First-principles data

## ordered Mg0.5Hg0.25Zn0.25S (space group P3m1, No. 156), neutral vacancy on the sulfur sublattice (next to 1 Hg and 3 Zn), vs. pure elements, 32 atoms/cell
r²SCAN results
formation energy: 2.33 eV

## FeRh4 (space group I4/mmm), Co substituting for Fe, 1 in 5
r²SCAN results
remark: not the ground state
substitution energy: -0.01 eV